Computed values

Formula	Case	Method	Remark	Saddle-point energy with respect to the gaseous reactant [eV]
decomposition of surface-bound MoO2Cl2 to surface-bound MoO2Cl and Cl on Mo(321) with 5.4 coadsorbed Al atoms per nm²	in-plane cell area 1.11 nm²	rev-vdW-DF2	this method missed its lab check on clean surfaces' barriers	-4.73